Calculated properties

Within HSE, a neutral scandium-on-gallium antisite defect (Sc_Ga) in Al3Ga2PtSc3 in P-62m (27-atom cell, from the pure elements) (remark: doubtful: it includes the strain energy of another functional's geometry) is found to have a defect formation energy of 4.13 eV.
Within GW (G0W0 from r2SCAN), ordered ZnS0.25Se0.75 in P-4m2 is found to have a calculated widest gap near the Fermi level of 2.560 eV and a calculated gap between filled and empty levels of 2.560 eV.
Within GGA-PBEsol, Ni4Ir4ZrHf3 in Cm is found to have a volume of 15.4 Å³ per atom.
Substitutional gold on the zinc site (Au_Zn) in ZnNaSeH in R-3m (1 in 8) was studied in HSE, where its calculated widest gap near the Fermi level equals 2.141 eV and its calculated gap between filled and empty levels equals 0.000 eV.
In6PtSr2(10-10) surface in P-3m1 (11.4 Å film) was studied in HSEsol, where its work function equals 3.17 eV.
Within GGA-PBEsol, RhAuSn2 in P-3m1 (remark: without LO-TO splitting) is found to have a top optical phonon of 211 cm⁻¹.
Within r²SCAN, Al4Ni3Ti(100) surface in I4/mmm (7.7 Å film) is found to have a net moment of 0.26 μB per atom.
Ti2Ge in I4/mcm was studied in SCAN+rVV10, where its density of states within about 0.2 eV of the Fermi level equals 0.473 states/eV per atom.